DFT results

Crystal & Case & Method & Remark & Result \\
\hline
bare (111) face of copper & reaction Hthd → C11H19O2* + H* (by C-H scission; Hthd = 2,2,6,6-tetramethyl-3,5-heptanedione (enol)), 1.48 nm² cell & r2SCAN+rVV10 & - & dTS(C–H) of the bond cleaved in the reaction 1.78 angstrom; lower bound on the imaginary frequency of the transition state 811 cm^-1 \\
bare (0001) face of ruthenium & reaction SiMe2(nOct)(NMe2) → C12H28NSi* + H* (by C-H scission; SiMe2(nOct)(NMe2) = (dimethylamino)dimethyl(octyl)silane), 1.57 nm² cell & r2SCAN+rVV10 & crowded by its periodic images & dTS(C–H) of the bond cleaved in the reaction 1.45 angstrom; lower bound on the imaginary frequency of the transition state 884 cm^-1; zero-point energy of the transition state less that of the separated reactants -0.25 eV \\
bare (110) face of tungsten & reaction APTES → C9H22NO3Si* + H* (by C-H scission; APTES = (3-aminopropyl)triethoxysilane), 1.13 nm² cell & r2SCAN+rVV10 & - & dTS(C–H) of the bond cleaved in the reaction 1.45 angstrom; lower bound on the imaginary frequency of the transition state 1100 cm^-1 \\